{"compound": "CsHg2Tl9", "space_group": "I4_1/amd", "method": "Meep, on r²SCAN", "dense-line contrast of the mask [%]": 94.8, "mask's best-focus shift between two pitches [nm]": 19.1}
{"compound": "NaV3O7", "space_group": "Pmmn", "method": "r²SCAN+U", "rigidity modulus [GPa]": 27, "elastic modulus (E) [GPa]": 68}
{"compound": "Ni4CuAl3", "space_group": "Cmmm", "method": "r2SCAN meta-GGA", "ρ_calc [g cm⁻³]": 6.86, "E_compound − E_competing phases [meV/atom]": 9, "cohesion energy [eV per atom]": 4.68, "DOS at the Fermi level [per eV per atom]": 0.51}
{"compound": "CrSi2-type tantalum digermanide", "system": "(10-10) surface", "method": "r2SCAN meta-GGA", "E_surf [J/m^2]": 1.63}
{"compound": "Zr3SiC2", "space_group": "P6_3/mmc", "system": "(10-11) surface", "method": "r2SCAN meta-GGA", "E_surf [J/m^2]": 2.10}
{"compound": "CuNbO3", "space_group": "C2/m", "method": "HSE06 hybrid DFT", "net spin moment [μB/atom]": 0.00}
{"compound": "Pb3TiO5", "space_group": "P2_1", "method": "HSE06 hybrid DFT", "computed min. direct gap [eV]": 3.81}
{"compound": "Ti3Cu2", "space_group": "I4/mmm", "method": "anisotropic Eliashberg theory in r²SCAN", "anisotropic Eliashberg Tc with the r2SCAN functional (incl. SOC correction, if any) [K]": 23.2}
{"compound": "MoSb14O24", "space_group": "P1", "method": "a calculation of effective masses (r²SCAN on HSE06's structure, without spin-orbit coupling)", "energy separation between the CBM and the opposite-spin conduction band edge [eV]": 0.00, "interband spacing to the next-higher band at the electron band edge [eV]": 0.25, "closest approach in energy of the top valence band to the next lower band around the VBM [eV]": 0.04, "smallest principal effective mass of holes [m0]": 16.12, "energy separation between the VBM and the opposite-spin valence band edge [eV]": 0.00, "energy separation between the highest and second-highest valence bands at the VBM k-point [eV]": 0.10}
{"compound": "hexagonal dysprosium indate", "method": "r2SCAN meta-GGA", "LTC in the direction of easiest heat flow at 300 K from the phonon Boltzmann equation at the r2SCAN level [W m⁻¹ K⁻¹]": 13.46}
{"compound": "Cr3Mn8Si8", "space_group": "Pnma", "method": "r2SCAN meta-GGA", "bulk modulus [GPa]": 133}
{"compound": "ZnInGeAs3", "space_group": "Cm", "method": "r2SCAN meta-GGA", "bulk modulus [GPa]": 64}
{"compound": "rock-salt PaAs", "method": "r²SCAN, for the best-conducting or the mean polarisation", "remark": "above a zero of ε1 at 0.60 eV that is too damped to count", "lowest plasmon energy (best-conducting or mean polarization) [eV]": 13.05}
{"compound": "PdAl", "space_group": "P2_13", "method": "r²SCAN, with independent particles", "Im(ñ) of the film at 365 nm": 2.64, "index of refraction of the film at 365 nm": 2.43}
{"compound": "scandium pyrosilicate", "space_group": "P2_1/m", "method": "r2SCAN meta-GGA", "ρ_calc [g cm⁻³]": 3.48, "E_compound − E_competing phases [meV/atom]": 64, "cohesion energy [eV per atom]": 6.77, "experiment": "Sc2Si2O7 (C2/m): density 3.39 g/cm³"}
{"compound": "Cu3MgFe2O8", "space_group": "C2/m", "method": "r²SCAN+U", "ρ_calc [g cm⁻³]": 5.28, "E_compound − E_competing phases [meV/atom]": 55, "DOS at the Fermi level [per eV per atom]": 0.06}
{"compound": "B2 ScPt", "space_group": "Pm-3m", "system": "(211) surface", "method": "r2SCAN meta-GGA", "electron work function [eV]": 3.41}
{"compound": "Mg2Ni2Sn", "space_group": "P-3m1", "system": "(01-11) surface, no spin", "method": "r²SCAN+rVV10", "electron work function [eV]": 3.78}
{"compound": "Fe6Co", "space_group": "R-3m", "method": "r2SCAN meta-GGA", "largest atom-resolved magnetic moment [Bohr magnetons]": 2.88, "μ_0M_s [T]": 2.53, "absolute value of the spin polarization at E_F [%]": 59, "energetic preference for ferromagnetism over the lowest-lying alternative ordering [meV per magnetic atom]": 159}
{"compound": "HgCd2S3", "space_group": "Cc", "system": "(010) surface", "method": "r2SCAN meta-GGA", "E_surf [J/m^2]": 0.36}
{"compound": "Al5Sb3Te3", "space_group": "Pmm2", "method": "Boltzmann equation in r²SCAN", "off-diagonal share of κ_lat at 300 K with the r2SCAN meta-GGA [%]": 0.63, "κ_L anisotropy (max/min) at 300 K from the r²SCAN phonon BTE": 2.46, "smallest principal value of the lattice thermal conductivity tensor at 300 K from the Boltzmann transport equation with r²SCAN [W m⁻¹ K⁻¹]": 5.46, "r2SCAN average phonon linewidth-to-frequency ratio at 300 K [%]": 0.4, "r2SCAN BTE lattice thermal conductivity at 300 K, averaged over x, y and z [W m⁻¹ K⁻¹]": 8.72}
{"compound": "spinel cobaltosic oxide", "method": "r2SCAN meta-GGA", "largest atom-resolved magnetic moment [Bohr magnetons]": 2.34, "μ_0M_s [T]": 0.00, "energetic preference for ferromagnetism over the lowest-lying alternative ordering [meV per magnetic atom]": -22, "experiment": "ordered moment 3.25 μB (for Co, 4.2 K, Co2+ site)"}
{"compound": "O3-lithium chromite", "system": "(10-17) surface", "method": "r²SCAN+U", "E_surf [J/m^2]": 1.31}
{"compound": "zinc-blende ZnS", "method": "Boltzmann transport at a constant relaxation time (r²SCAN's bands fitted to HSE06's, with spin-orbit coupling)", "maximum n-type power factor at 600 K (τ = 10 fs) [μW/(cm K²)]": 5.0, "doping-optimised n-type power factor along the most favourable axis at 600 K for a 10 fs scattering time [μW/(cm K²)]": 5.0, "power factor S²σ at optimal hole doping at 600 K for a relaxation time of 10 fs [μW/(cm K²)]": 47.5, "best-axis power factor S²σ at optimal hole doping at 600 K for a relaxation time of 10 fs [μW/(cm K²)]": 47.5, "conductivity effective mass m*_c at 600 K for a hole concentration of 10²¹ cm⁻³ [m0]": 0.81, "p-type Seebeck coefficient S (CRTA, p = 10²¹ cm⁻³, T = 600 K) [μV K⁻¹]": 116.6}